At the r2SCAN meta-GGA level, Heusler InFeCo2(110) shows an electron work function of 4.58 eV.

At the r2SCAN meta-GGA level, Ga3Pd4Y(10-16) [P63/mmc] shows an electron work function of 4.18 eV.

At the r2SCAN meta-GGA level, Co4ThLaB4(031) [Cmmm] (NSP calculation) shows an electron work function of 3.49 eV.

At the r2SCAN meta-GGA level, Al2Co4FeZr(111) [P4/mmm] shows an electron work function of 4.15 eV.